DFT results

Calculations on In₃Ga₂AlP₆ [Cm] with r2SCAN yield an E_form of -0.46 eV per atom.

Calculations on Cu2Te [Fm-3m] with PBE yield a mean atomic volume of 19.6 Å³ per atom.